## pristine copper (111) substrate, surface Cu atom (bonded to 9 Cu, and to Br of the adsorbate; 0.1 Å above the adsorbate-free surface's top heavy atom; one of 6 alike) beside reacted GaBr3 (split into BrGa (on Cu) and 2 × Br (on Cu)), adsorbed at an areal density of 1.14/nm²
r2SCAN ΔSCF on r2SCAN+rVV10 geometries results
remark: its lab check passed, but had no case like this; other products may be lower
EB(Cu 2p3/2) (EF = 0, calibrated to one experimental line): 932.59 eV
XPS chemical shift of Cu 2p3/2 from the substrate component: -0.21 eV
Cu 2p3/2 CLS in the initial-state approximation, relative to the substrate peak: -0.34 eV
final-state contribution to the Cu 2p3/2 core-level shift relative to the substrate peak: 0.13 eV